PBEsol gives Ta3W2Mo (space group P4/mmm) a lowest q = 0 optical phonon frequency ν_opt (minus sign if imaginary) of 69.82 cm⁻¹, an ab-plane electron-phonon resistivity at 300 K of 5.098 μΩ-cm, a ρc (phonon-limited, 300 K) of 6.137 μΩ-cm, an electron-phonon coupling strength λ of 0.325 and an electron mean free path λ (300 K) of 14.19 nm. PBEsol gives IrLa₆O₁₂ (space group R3̄, No. 148) (+2.4% uniaxial strain along [0001], other dimensions held) a largest on-site spin moment of 1.304 Bohr magnetons, an energy relative to the unstrained structure of 5.429 meV per atom and an applied uniaxial stress (σ > 0 for tension) of 4.420 GPa. PBEsol gives CdMg₃Te₃S (space group R3m, No. 160) a computed band-gap energy of 1.59 eV. LDA predicts that SnAgPd₂ (space group P4/mmm, No. 123) (remark: doubtful) has a Fermi-surface average of vF of 6.668 10⁵ m/s.